First-principles data

harmonic transition-state theory on r2SCAN+rVV10//rev-vdW-DF2 run on reaction SiN(CH3)2* → N(CH3)2* + Si* on Si-terminated tetragonal MoSi2(112) (remark: the same calculation in rev-vdW-DF2 missed its lab check on barriers; no saddle, as the path falls straight to the products) finished: log10 of the backward rate constant in s⁻¹ (300 °C, per site at unit coverages) = 7.1
PBE0-D3(BJ)/SMD//B3LYP-D4 run on formation of CH3COOH and GeF(GeH3)2(OGeH3) from CH3C(O)OOH and GeF(GeH3)3 in aqueous solution, undissociated species, c = 1 mol/L, pure H2O as implicit solvent only (remark: checked against only a few measurements) finished: Gibbs energy of reaction at 25 °C = -350.1 kJ/mol
r2SCAN on r2SCAN+rVV10 geometries run on bare m-ZrO2(-111) surface, Al atom (in AlCl2; bonded to 2 Cl, and to 2 O of the surface) of reacted AlCl3 (split into AlCl2 (on O and Zr) and Cl (on Zr)), surface coverage 0.75 nm⁻² (remark: other products may be lower) finished: Bader charge of Al (ground state) = 2.43 e, Bader charge of Al (with the core hole, counting its charge) = 2.73 e, adsorbate's gain of Bader electrons with the core hole (which overstates the charge transfer) = 0.34
rev-vdW-DF2//r2SCAN+rVV10 run on Cu2O(100) with 5.6 bridging OH per 100 Å² (model for the native oxide on copper), H2 adsorbed on a full inhibitor layer of 3-hexyne (bound by hexyne + H* → C6H11*; 2.8 per nm²), cell footprint 1.43 nm² (remark: r2SCAN+rVV10 missed its lab check on layers' densities and losses) finished: molecular adsorption energy (negative if bound) = -0.04 eV
HISS run on hexagonal GaN, complex formed by a B-on-Ga substitution and a vacant Ga site, spin magnetic moments of 2 and 1 μB in charge states -1 and -2, respectively finished: mass-weighted displacement ΔQ between the charge states (-1/-2) = 1.73 amu^½ Å, largest displacement of an atom between the charge states (-1/-2) = 0.11 Å
DFT (r2SCAN) run on ordered Hf0.5Zr0.5O2 in Pc, monoclinic, complex formed by a vacant Zr site and an interstitial H atom, polar orthorhombic phase, Hf and Zr in alternate (001) planes, charge -1, C1 symmetry, local vibrational mode: the 3rd highest of 3, mainly a stretch of O-O (remark: its lab check passed, but had no case like this) finished: isotope shift of the harmonic wavenumber (¹⁸O in place of ¹⁶O at the defect's O) = -25.4 cm-1, isotope shift of the harmonic wavenumber (¹⁸O in place of ¹⁶O at an O 1.48 Å from the defect's O) = -22.4 cm-1
RPBE run on 6-atom In cluster on Ru(0001), with a full layer of H in fcc hollows, most stable structure located, not reacted with the substrate (remark: the same calculation in r2SCAN+rVV10 missed its lab check; a larger cell may hold a lower, longer shape) finished: binding energy per atom against isolated adatoms (positive if bound) = -0.09 eV, energy to detach one atom as an isolated adatom = -0.22 eV, binding energy per atom against free atoms (positive if bound) = 1.81 eV, energy to split into adsorbed clusters of 4 and 2 atoms = -0.24 eV, energy to split into adsorbed clusters of 3 and 3 atoms = -0.29 eV
HSE06 on r2SCAN+rVV10 geometries run on h-BN-like Ga0.75Sc0.25N with 12.5% In substitution on the cation sublattice, layers constrained to be planar, cell and ions relaxed to zero stress, single Ga30Sc12In6N48 SQS cell (remark: this method missed its lab check) finished: theoretical band gap (counting any defect levels) = 2.51 eV